DFT results

mTASK run on TiRuRhAl in F-43m (remark: doubtful: the gap is so narrow that the bands may be crossed or inverted) finished: calculated E_g^dir = 0.162 eV
r²SCAN run on Ag3AuTi2 in P4mm finished: E_form = -0.1 eV/atom